r²SCAN gives an O atom (bonded to 2 In and 1 Zn; to 3 In and 2 Zn without the defect; 3.47 Å from the defect) at an O vacancy holding one H (charge +1; as H on metal; the missing O was bonded to 3 In and 2 Zn; nearest metals Zn at 1.9 Å, In at 2.1 Å, In at 2.5 Å, In at 2.7 Å and Zn at 2.7 Å) in non-crystalline In-Zn oxide of metal composition In:Zn = 1:2 (remark: such values missed their lab check; a learned potential made the glass) a ¹⁷O quadrupole coupling C_Q (eQV_zz/h) of 2.47 MHz and an EFG tensor asymmetry of 0.68.